SG4 predicts that orthorhombic Ni₁₀Si₂Se₃S (Amm2) (remark: doubtful: it includes the strain energy of another functional's geometry) has a formation energy referenced to the I4/mmm phases of Ni₅SiSe₂ and Ni₅SiS₂ of -0.680 meV/atom.